- Y5AgSe8 (I-4, #82), applied [001]–[100] shear of +1.12%: r²SCAN optical transition energy (median) 4.667 eV, strain-induced change in total energy 0.247 meV per atom, τ_shear 0.290 GPa
- MnAsS4 (C2/m, #12), 120° spin-spiral state: rev-vdW-DF2 mean nearest-neighbour (NN) spacing 2.328 Å
- Ti2Nb2Cr6CoNi (P2/m, #10): r²SCAN average DOS within approximately ±0.4 eV of the Fermi level 1.191 states/eV per atom
- Ti2NbMoS8 (Pmm2, #25), +2% [100] uniaxial strain, lateral dimensions fixed: r2SCAN+rVV10 mean nearest-neighbour (NN) spacing 2.432 Å, minimum distance from S to its nearest neighbors 2.417 Å, first-shell S bond distance (max.) 2.480 Å